Computed values

With RPBE, we obtain for Al at the (20-21)[1-210] symmetric tilt grain boundary in hcp Ru (solute coverage of 1.39 nm⁻²) (remark: the same calculation in r2SCAN missed its lab check) a minimum segregation energy over all sites, relative to the most stable bulk Ru site (negative if bound) of -0.57 eV.